DFT results

Within GGA-PBEsol, BeCu2TiSe4 (I-42m) is found to have a hole effective mass (harmonic mean over directions) of 1.075 m_e.

Within r²SCAN, SnGeSc4Te8 (R3m) is found to have a hole effective mass (harmonic mean over directions) of 0.662 m_e.

K2NiF4-type calcium orthogermanate ((100) plane strained biaxially by +1.5%) was studied in SCAN, where its hole effective mass (harmonic mean over directions) equals 1.312 m_e, its median photon energy hν for optical transitions equals 9.604 eV, its strain-induced change in total energy equals 5.330 meV atom⁻¹ and its average in-plane stress (tensile positive) equals 4.942 GPa.

Within r²SCAN, IrAuS4 (P2/m) (+2.25% biaxial strain parallel to (001), zero out-of-plane strain) is found to have a hole effective mass (harmonic mean over directions) of 0.778 m_e, a strain-induced change in total energy of 12.39 meV atom⁻¹ and an average in-plane stress (tensile positive) of 4.427 GPa.